Computed values

ZrTiSn2S8, ultrathin sheet
functional: DFT (r2SCAN)
VBM depth below vacuum: 6.81 eV

SrCaBr4 [R-3m, no. 166], (11-20) slab, 10.4 Å slab
functional: DFT (LDA)
VBM depth below vacuum: 5.69 eV

Hf2Zr3S10 [C2/m, no. 12], ultrathin sheet, 1L
functional: PBE+D3(BJ)
VBM depth below vacuum: 6.37 eV

thenardite (sodium sulfate) [Fddd, no. 70], (001) slab, 15.4 Å slab
functional: HSE06@PBE
VBM depth below vacuum: 8.38 eV

Sn2SSe [Amm2, no. 38], ultrathin sheet, 4 ML
functional: DFT-PBEsol
remark: doubtful
VBM depth below vacuum: 4.39 eV

PbBr2 [R-3m], sheet, 1 layer
functional: HSE06@PBE
VBM depth below vacuum: 7.63 eV

ferrous metasilicate [C2/c, no. 15], (001) slab, 5.0 Å slab
functional: r2SCAN+rVV10
VBM depth below vacuum: 5.14 eV

Sr2GaTaO6 [I4/m], (100) surface, 8.3 Å film
functional: DFT-PBEsol
VBM depth below vacuum: 5.88 eV

InGaSb2 [P3m1, no. 156], (11-20) slab, 9.1 Å slab
functional: r2SCAN+rVV10
VBM depth below vacuum: 4.99 eV

zinc-blende boron nitride, (110) slab, 7.7 Å slab
functional: DFT (LDA)
VBM depth below vacuum: 6.96 eV

Li2TaNbO6 [R-3], (11-20) surface, 10.3 Å film
functional: HSE06@PBE
VBM depth below vacuum: 8.19 eV

InAl4P3As2 [R3m, no. 160], (11-20) slab, 8.0 Å slab
functional: r2SCAN+rVV10
VBM depth below vacuum: 5.78 eV

pyrite-type SnO2 [Pa-3], (001) surface, 10.2 Å film
functional: DFT-PBEsol
VBM depth below vacuum: 7.41 eV
measured: SnO2 (P42/mnm): ionisation energy 7.9 eV (valence band maximum relative to vacuum)

Sc2CSe [R-3m, no. 166], (11-20) slab, 7.0 Å slab
functional: DFT-PBE
VBM depth below vacuum: 3.99 eV

Ge2N2O [Cmc21, no. 36], (010) slab, 11.6 Å slab
functional: DFT-PBEsol
VBM depth below vacuum: 6.66 eV

wurtzite gallium arsenide, (11-20) slab, 8.0 Å slab
functional: vdW-DF-C09
VBM depth below vacuum: 5.18 eV
measured: GaAs (F-43m): ionisation energy 5.5 eV (sum of gap and electron affinity)

Hf2TiS6 [C2/m, no. 12], ultrathin sheet, 2 ML
functional: DFT (LDA)
VBM depth below vacuum: 6.33 eV

CsCl-type cesium iodide [Pm-3m, no. 221], (110) slab, 12.7 Å slab
functional: DFT-PBE
VBM depth below vacuum: 4.93 eV
measured: CsI (Pm-3m): ionisation energy 6.45 eV (photoelectric threshold)

In2Ga2AlP5 [R3m, no. 160], (11-20) slab, 7.9 Å slab
functional: DFT-PBEsol
VBM depth below vacuum: 5.39 eV

rhombohedral indium oxide, (0001) slab, 14.8 Å slab
functional: DFT-PBE
VBM depth below vacuum: 6.31 eV
measured: In2O3 (Ia-3): ionisation energy 8.15 eV

monoclinic zirconia [P21/c, no. 14], (010) slab, 7.9 Å slab
functional: HSE06@PBE
VBM depth below vacuum: 4.93 eV

NbNO [I41md], (110) surface, 5.6 Å film
functional: DFT-PBE
VBM depth below vacuum: 6.37 eV

rhombohedral Bi2Se3 [R-3m], sheet, 2 layers
functional: r2SCAN+D3(BJ)
VBM depth below vacuum: 5.78 eV

Hf2TiSnS8 [P2/m], sheet, 2 layers
functional: DFT (LDA)
VBM depth below vacuum: 6.49 eV